Simulation summary

a-HfSiO4 with an InTi metal gate
functional: r²SCAN
remark: a learned potential made the glass
vacuum work function of the electrode cleaved from the insulator: 3.97 eV
unrelaxed work of separation: 0.760 J m⁻²

a-HfO2 with a MgSi metal gate
functional: r²SCAN
remark: a learned potential made the glass
vacuum work function of the electrode cleaved from the insulator: 3.51 eV
unrelaxed work of separation: 2.45 J m⁻²

a-ZrO2 with a Ni3Au metal gate
functional: r²SCAN
remark: a learned potential made the glass
vacuum work function of the electrode cleaved from the insulator: 4.52 eV
unrelaxed work of separation: 1.26 J m⁻²

Ir3Ga on amorphous HfO2
functional: r²SCAN
remark: a learned potential made the glass
vacuum work function of the electrode cleaved from the insulator: 4.64 eV
unrelaxed work of separation: 1.68 J m⁻²

ReSi3 on amorphous HfO2
functional: r²SCAN
remark: a learned potential made the glass
vacuum work function of the electrode cleaved from the insulator: 4.71 eV
unrelaxed work of separation: 1.89 J m⁻²

a-Al2O3 with a Mo3Ba metal gate
functional: r²SCAN
remark: a learned potential made the glass
vacuum work function of the electrode cleaved from the insulator: 2.33 eV
unrelaxed work of separation: 1.95 J m⁻²

a-ZrO2 with a MnSi metal gate
functional: r²SCAN
remark: a learned potential made the glass
vacuum work function of the electrode cleaved from the insulator: 4.64 eV
unrelaxed work of separation: 1.33 J m⁻²

a-ZrO2 with a Hf3In metal gate
functional: r²SCAN
remark: a learned potential made the glass
vacuum work function of the electrode cleaved from the insulator: 3.59 eV
unrelaxed work of separation: 3.34 J m⁻²